methylated amorphous SiO<sub>2</sub> as a model for SiOCH, with 2.8 Si–CH<sub>3</sub> nm⁻² and 1.4 OH nm⁻², bis(cyclopentadienyl)nickel adsorbed on a full inhibitor layer of (dimethylamino)trimethylsilane (bound by SiMe3(NMe2) + H* → SiC3H9* + C2H7N; 0.7 per nm²), 1.45 nm² supercell; r²SCAN+rVV10 (remark: not checked against measurements; one patch of a glass that a learned potential made; the slab may have a lower form); adsorption energy for molecular (undissociated) adsorption, negative if favorable -0.58 eV
clean copper (100) surface, reaction Ru(tmm)(CO)3 → Ru(tmm)(CO)2* + CO* (Ru(tmm)(CO)3 = tricarbonyl(trimethylenemethane)ruthenium) at a full inhibitor layer of butanethiol (bound by BuSH → C4H9S* + ½ H2; 5.9 per nm²), supercell area 1.01 nm², p<sub>gas</sub> = 10 Pa; transition-state theory on r²SCAN+rVV10 (remark: not checked against measurements; a higher saddle may lie on the way; a product has no bond to the surface, and might desorb; a surface atom is drawn up, over an unknown barrier; an unconfirmed saddle; the product can fall back, so it assumes a further step that takes 1 s; with estimated vibrations); log10 of the net rate per site in s⁻¹ at 150 °C, for this reaction in the absence of competing ones -41.7; log10 of the net rate per site in s⁻¹ at 250 °C, for this reaction in the absence of competing ones -36.2; log10 of the net rate per site in s⁻¹ at 350 °C, for this reaction in the absence of competing ones -32.5
Cu2O(100) with 5.6 bridging OH per nm² (a model of copper's native oxide), carrying the product of O-H* + Ru(EtCp)(NC4H4) → O-Ru(EtCp)* + pyrrole, reaction Ru(EtCp)* + H2 → RuH* + EtCpH, supercell area 1.43 nm², p<sub>gas</sub> = 10 Pa; transition-state theory on optB88-vdW//r²SCAN+rVV10 (remark: not checked against measurements; a spin crossing wasn't calculated; the precursor's own reaction is doubtful; the product can fall back, so it assumes a further step that takes 1 s; with estimated vibrations); log10 of the net rate per site in s⁻¹ at 150 °C, for this reaction in the absence of competing ones -15.6; log10 of the net rate per site in s⁻¹ at 250 °C, for this reaction in the absence of competing ones -14.8; log10 of the net rate per site in s⁻¹ at 350 °C, for this reaction in the absence of competing ones -14.1; log10 of the net rate per site in s⁻¹ at 450 °C, for this reaction in the absence of competing ones -11.7
clean tungsten (110) surface, reaction Ru(EtCp)2 → C14H17Ru* + H* (by C-H scission; Ru(EtCp)2 = bis(ethylcyclopentadienyl)ruthenium) at a full inhibitor layer of butanethiol (bound by BuSH → C4H9S* + ½ H2; 6.1 per nm²), less one molecule per cell,, supercell area 1.48 nm², p<sub>gas</sub> = 10 Pa; transition-state theory on optB88-vdW//r²SCAN+rVV10 (remark: not checked against measurements; an unconfirmed saddle; the reference layer relaxed to a lower form; with estimated vibrations); E<sub>a</sub>(from adsorbed state, 250 °C) in the Arrhenius rate law 1.23 eV; log10 of the forward rate constant from the adsorbed state (s⁻¹) at 250 °C 0.8; log10(k<sub>rev</sub>/s⁻¹) at 250 °C 8.7; log10 of the reaction probability at 250 °C -10.9
hydroxylated monoclinic ZrO2(-111), with 4.5 bridging OH per nm², reaction Zr(NMe2)4 → Zr(NMe2)3* + NMe2* (Zr(NMe2)4 = tetrakis(dimethylamido)zirconium) at a full inhibitor layer of butanethiol (bound by BuSH + OH* → C4H9S* + H2O; 3.0 per nm²), less one molecule per cell,, 1.33 nm² cell; r²SCAN+rVV10 (remark: not checked against measurements; a lower path may exist; the top may be a constrained point on the way into the layer; the top of the way in, as none of the reaction's own was located); saddle-point energy relative to the isolated reactants -0.85 eV; change in transition-state energy due to the inhibitor (inhibited − uninhibited, most favorable site on each) 0.79 eV
amorphous Si3N4 with 4.3 NH2 and 4.3 NH per nm², reaction [C9H21NO3Si]H* + Ru(EtCp)2 → [C9H21NO3Si]Ru(EtCp)* + EtCpH (Ru(EtCp)2 = bis(ethylcyclopentadienyl)ruthenium) at a full inhibitor layer of (3-aminopropyl)triethoxysilane (bound by APTES → SiC9H22NO3* + H*; 1.7 per nm²), 1.16 nm² cell, gas at 10 Pa; transition-state theory on HSE06-D3(BJ)//r²SCAN+rVV10 (remark: not checked against measurements; a spectator ligand has slipped on or left its metal; an unconfirmed saddle; its edge-sharing tetrahedra may be unusually reactive; one patch of a glass that a learned potential made; the reference layer relaxed to a lower form; the separated products may be too high; the slab has a lower form; with estimated vibrations); log10 of the net rate per site in s⁻¹ at 150 °C, for this reaction in the absence of competing ones -37.1; log10 of the net rate per site in s⁻¹ at 250 °C, for this reaction in the absence of competing ones -30.3; log10 of the net rate per site in s⁻¹ at 350 °C, for this reaction in the absence of competing ones -25.7
amorphous HfO2 with 6.7 OH per nm², reaction OctPO3H2 → C8H18O3P* + H* (by O-H scission; OctPO3H2 = octylphosphonic acid), 2.39 nm² cell, gas at 10 Pa; transition-state theory on rev-vdW-DF2//r²SCAN+rVV10 (remark: this method missed its lab check on sticking probabilities; a lower path may exist; one patch of a glass that a learned potential made; the product can fall back, so it assumes a further step that takes 1 s; with estimated vibrations); log10 of the net rate per site in s⁻¹ at 150 °C, for this reaction in the absence of competing ones 4.1; log10 of the net rate per site in s⁻¹ at 250 °C, for this reaction in the absence of competing ones 3.4; log10 of the net rate per site in s⁻¹ at 350 °C, for this reaction in the absence of competing ones 1.1; log10 of the net rate per site in s⁻¹ at 450 °C, for this reaction in the absence of competing ones -1.7
bare TiN(100) slab, reaction [C11H19O2]* + Mo(CO)6 → [C11H19O2]Mo(CO)5* + CO at a full inhibitor layer of 2,2,6,6-tetramethyl-3,5-heptanedione (enol) (bound by Hthd → C11H19O2* + ½ H2; 1.7 per nm²), less one molecule per cell,, 1.78 nm² supercell; rev-vdW-DF2//r²SCAN+rVV10 (remark: not checked against measurements; a lower path may exist; from a constrained structure, not a true saddle; its electronic state is in doubt); saddle-point energy relative to the isolated reactants 2.76 eV; activation barrier from the adsorbed state 3.83 eV
bare Ru(0001), reaction Hf(MeCp)2Me2 → C14H19Hf* + H* (by C-H scission; Hf(MeCp)2Me2 = dimethylbis(methylcyclopentadienyl)hafnium) at a full inhibitor layer of butanethiol (bound by BuSH → C4H9S* + ½ H2; 5.7 per nm²), less one molecule per cell,, 1.57 nm² cell, gas at 10 Pa; transition-state theory on optB88-vdW//r²SCAN+rVV10 (remark: not checked against measurements; assumes that the H is carried off; with estimated vibrations); log10 of the net rate per site in s⁻¹ at 150 °C, for this reaction in the absence of competing ones -13.9; log10 of the net rate per site in s⁻¹ at 250 °C, for this reaction in the absence of competing ones -11.9; log10 of the net rate per site in s⁻¹ at 350 °C, for this reaction in the absence of competing ones -10.5
clean cobalt (0001) surface, dicarbonyl(cyclopentadienyl)cobalt adsorbed, supercell area 0.84 nm², p<sub>gas</sub> = 10 Pa; transition-state theory on r²SCAN+rVV10; log₁₀ of the equilibrium fractional surface coverage of the undissociated molecule at 250 °C, reactions excluded 0.0
clean molybdenum (110) surface, H2 adsorbed on a full inhibitor layer of methanesulfonic acid (bound by MeSO3H → CH3SO3* + ½ H2; 5.9 per nm²), supercell area 1.54 nm², p<sub>gas</sub> = 10 Pa; transition-state theory on rev-vdW-DF2//r²SCAN+rVV10 (remark: r2SCAN+rVV10 missed its lab check on layers' densities and losses); log₁₀ of the equilibrium fractional surface coverage of the undissociated molecule at 250 °C, reactions excluded -9.0
a-Al<sub>2</sub>O<sub>3</sub> with a surface OH coverage of 7.2 per nm², reaction O-H* + MoO2Cl2 → O-MoO2Cl* + HCl at a full inhibitor layer of (dimethylamino)dimethyl(octyl)silane (bound by SiMe2(nOct)(NMe2) + H* → SiC10H23* + C2H7N; 2.7 per nm²), 1.11 nm² supercell; ωB97M-V//r²SCAN+rVV10 (remark: not checked against measurements; an unconfirmed saddle; one patch of a glass that a learned potential made; the slab has a lower form); saddle-point energy relative to the isolated reactants 0.63 eV; activation barrier from the adsorbed state 1.29 eV
amorphous MoO3 with 4.1 OH per nm² (a model of molybdenum's native oxide), reaction O-H* + HfCl4 → O-HfCl3* + HCl at a full inhibitor layer of bis(dimethylamino)dimethylsilane (bound by SiMe2(NMe2)2 + H* → SiC4H12N* + C2H7N; 2.0 per nm²), 1.46 nm² cell; rev-vdW-DF2//r²SCAN+rVV10 (remark: not checked against measurements; from a constrained structure, not a true saddle; one patch of a glass that a learned potential made; the products lie above the transition state; the top may be a constrained point on the way into the layer); saddle-point energy relative to the isolated reactants -0.59 eV; change in transition-state energy due to the inhibitor (inhibited − uninhibited, most favorable site on each) -0.10 eV
Si(110), with one H on each top Si atom, reaction Si-H* + MoO2Cl2 → Si-MoO2Cl* + HCl, 1.25 nm² cell; HSE06-D3(BJ)//r²SCAN+rVV10 (remark: r2SCAN+rVV10 missed its lab check on barriers; a higher saddle may lie on the way; a spin crossing wasn't calculated; an unconfirmed saddle); activation barrier from the adsorbed state 1.62 eV; saddle-point energy relative to the isolated reactants 1.12 eV